DFT results

[PBE+D3(BJ)] C (carbon), freestanding sheet: electron work function = 4.23 eV